A freestanding 0.71-nm-thick (0001)-oriented thin film of tungsten carbide (WC) (P-6m2) (5 atomic layers thick, W-terminated top and bottom, top side covered with 6.8 ordered F adatoms per nm²) was studied in DFT (r2SCAN), where its F height above the topmost atom of the film equals 1.41 Å, its closest contact distance from adsorbed fluorine to any tungsten atom equals 2.22 Å and its closest contact distance from adsorbed fluorine to any carbon atom equals 2.74 Å.
An O atom (of a hydroxyl; neighbours Ga at 1.95 Å (which has 4 O), In at 2.20 Å (5 O), In at 2.35 Å (6 O); H at 0.990 Å; 0.99 Å from the defect) at interstitial H (charge +1; as a hydroxyl; nearest metals Ga at 2.4 Å, In at 2.5 Å, In at 2.8 Å, In at 2.9 Å and In at 3.0 Å) in amorphous phase of In-Ga-Zn-O with 3:2:1 cation stoichiometry (1 eV smearing, energy calibration from the experimental ZnO peak position) was studied in r²SCAN with a full core hole (remark: such values missed their lab check; a learned potential made the glass), where its photon energy at which the O K-edge absorption cross section first reaches 0.25 Mb equals 533.93 eV, its center of gravity of the O K-edge absorption from 528 to 548 eV equals 539.56 eV and its energy position E_max of the only O K-edge XAS maximum equals 537.1 eV.